Computed values

With ωB97M-V//ωB97X-D3(BJ), we obtain for the gas-phase dissociation BCl2(NEt2)⁺ → BCl(NEt2)⁺ + Cl (remark: not checked against measurements) a dissociation energy (T = 0 K) of 2.36 eV.
With ωB97M-V//ωB97X-D3(BJ), we obtain for the gas-phase dissociation InMe2(OiPr)⁺ → InMe(OiPr) + CH3⁺ (remark: not checked against measurements) a dissociation energy (T = 0 K) of 4.31 eV.
Calculations on anion dissociation (RuF(CO)⁻ → Ru(CO)⁻ + F, gas phase) with ωB97M-V//ωB97X-D3(BJ) (remark: not checked against measurements) yield a dissociation energy (T = 0 K) of 5.59 eV.
With ωB97M-V//ωB97X-D3(BJ), we obtain for the gas-phase dissociation WO2Me2⁻ → WO2Me⁻ + CH3 (remark: not checked against measurements) a dissociation energy (T = 0 K) of 2.86 eV.